DFT results

Pd₁₅AuIn₄ (space group P4/mmm), neutral Au-on-Pd antisite defect (site 1 of 6), cell size N_atoms = 40 by r²SCAN+SOC => N(E) within ~0.4 eV of E_F 0.709 states/eV per atom
ordered Si₀.₅Sn₀.₅ (space group I-4m2), Mg-on-Sn substitution (next to 4 Sn), 1/25 substitution by PBEsol => N(E) within ~0.4 eV of E_F 0.158 states/eV per atom